| Formula | Case | Theory | Remark | Adsorption energy before reaction (negative if bound) [eV] | Reaction energy (from the separated reactants to the separated products) [eV] | Reaction energy (from the separated reactants to the adsorbed products, before desorption) [eV] |
|---|---|---|---|---|---|---|
| amorphous SiO2 (4.1 F nm⁻²) | etch step (*O)SiF3 + Cl(g) → *O• + SiClF3(g) (Cl• breaking the last Si-O back bond, from the Si side; once the site has reacted with 1 HF), initial Si site coordination: 3 F at 1.56/1.56/1.57 Å + 1 O at 1.60 Å, A_cell = 1.45 nm² | r2SCAN+rVV10 | not checked against measurements; one patch of a glass that a learned potential made; one site of one small amorphous model; the surface is metastable, as it has a lower form; without the halogen atom's spin-orbit coupling | -0.25 | 1.24 | 0.77 |